1. Cd2HgS3 (I4/mmm): DFT (PBEsol) density of states within about 0.2 eV of the Fermi energy 0.278 states/eV per atom